Compound; Space group; Method; Remark; Excess enthalpy over a mechanical mixture of I4/mmm HfVSn and I4/mmm ZrVSn [meV atom⁻¹]
Hf₃Sn₄V₄Zr; Amm2; PBEsol; doubtful: the cell and its end members may not have kept one structure; -0.147